formula & space group & theory & remark & energy relative to the P4/mmm ordering with 33% unlike pairs [meV per atom] \\
\hline
Hf$_2$SrBaO$_6$ & Fm$\bar{3}$m & rev-vdW-DF2 & doubtful: it includes the strain energy of another functional's geometry & 4.316 \\